First-principles data

CaAg4P2 (Cmmm), at 5 GPa by PBEsol -> atomic volume 16.9 A^3/atom
trigonal TaNb2SiC4 (P3m1, no. 156), at 4.5 GPa by r2SCAN -> atomic volume 12.9 A^3/atom